{"formula": "Zn4BeS5(116) slab", "sg": "I-4m2, #119", "xc": "r2SCAN meta-GGA", "surface energy [J/m^2]": 0.66}
{"formula": "Nb6Co16Ge7", "sg": "Fm-3m", "case": "(111) surface", "xc": "r2SCAN meta-GGA", "surface energy [J/m^2]": 2.28}
{"formula": "Nb2O2F3(100) slab", "sg": "C2/c, #15", "xc": "r2SCAN meta-GGA", "surface energy [J/m^2]": 0.73}
{"formula": "PbHfO3(120) slab", "sg": "I4/m, #87", "xc": "r2SCAN meta-GGA", "surface energy [J/m^2]": 0.39}
{"formula": "Sc7CrV8O32(010) slab", "sg": "C2, #5", "xc": "r2SCAN meta-GGA", "surface energy [J/m^2]": 0.44}
{"formula": "Ba4MgTa10O30", "sg": "Imm2", "case": "(101) surface", "xc": "r2SCAN meta-GGA", "surface energy [J/m^2]": 1.26}
{"formula": "Mg4Ti5NbO16(01-2) slab", "sg": "P1, #1", "xc": "r2SCAN meta-GGA", "surface energy [J/m^2]": 1.10}
{"formula": "GaZr4N3(10-11) slab", "sg": "P6_3/mmc, #194", "xc": "DFT (PBEsol)", "surface energy [J/m^2]": 2.07}
{"formula": "La7ScTa8O8N16(010) slab", "sg": "P1, #1", "xc": "r2SCAN meta-GGA", "remark": "may be polar", "surface energy [J/m^2]": 1.53}
{"formula": "FePd4", "sg": "I4/m", "case": "(001) surface", "xc": "r2SCAN meta-GGA", "surface energy [J/m^2]": 1.75}
{"formula": "ScVGe", "sg": "I4/mmm", "case": "(001) surface", "xc": "r2SCAN meta-GGA", "surface energy [J/m^2]": 0.96}
{"formula": "Mg4Al3Os(HPO4)4(PO4)4·8H2O(100) slab", "sg": "P1, #1", "xc": "r2SCAN meta-GGA", "remark": "may be polar", "surface energy [J/m^2]": 0.64}
{"formula": "LiGa(111) slab", "sg": "Fd-3m, #227", "xc": "r2SCAN+rVV10", "surface energy [J/m^2]": 0.71}
{"formula": "NiZnBi(110) slab", "sg": "F-43m, #216", "case": "spin polarisation off", "xc": "r2SCAN meta-GGA", "surface energy [J/m^2]": 0.80}
{"formula": "Hf2Sn(112) slab", "sg": "I4/mcm, #140", "xc": "r2SCAN meta-GGA", "surface energy [J/m^2]": 1.52}
{"formula": "InWO4(010) slab", "sg": "P2/c, #13", "xc": "r2SCAN meta-GGA", "surface energy [J/m^2]": 0.34}
{"formula": "RaNbO2N(201) slab", "sg": "P4/mmm, #123", "xc": "r2SCAN+rVV10", "remark": "perhaps lowered by a distortion", "surface energy [J/m^2]": 1.16}
{"formula": "HgCrO4", "sg": "Cmcm", "case": "(011) surface, no spin", "xc": "r2SCAN meta-GGA", "surface energy [J/m^2]": 0.29}
{"formula": "BaAg3Te3(10-10) slab", "sg": "P6_3/m, #176", "xc": "r2SCAN meta-GGA", "surface energy [J/m^2]": 0.29}
{"formula": "Y3Cu2Ga(0001) slab", "sg": "P-3m1, #164", "xc": "r2SCAN+rVV10", "surface energy [J/m^2]": 1.35}
{"formula": "La4Si3(310) slab", "sg": "I-43d, #220", "xc": "DFT (PBEsol)", "surface energy [J/m^2]": 1.07}
{"formula": "TlCuHfSe3(010) slab", "sg": "Cmcm, #63", "xc": "r2SCAN meta-GGA", "surface energy [J/m^2]": 0.19}
{"formula": "VSe2I2(010) slab", "sg": "C2/m, #12", "xc": "r2SCAN meta-GGA", "surface energy [J/m^2]": 0.06}
{"formula": "HgCd4Te5", "sg": "I-4", "case": "(130) surface", "xc": "r2SCAN meta-GGA", "surface energy [J/m^2]": 0.32}